At the r2SCAN+D3(BJ)-ATM level, a neutral Zn vacancy in RbLiZnSe2 (I-4m2) (25-atom cell) shows a total spin magnetic moment of the cell of 1.997 μ_B and a maximum atom-resolved spin moment of 0.173 μ_B.

According to HSE06 hybrid DFT, orthorhombic FeB4 has an electronic density of states near the Fermi level (within about 0.4 eV) of 0.206 states/eV per atom.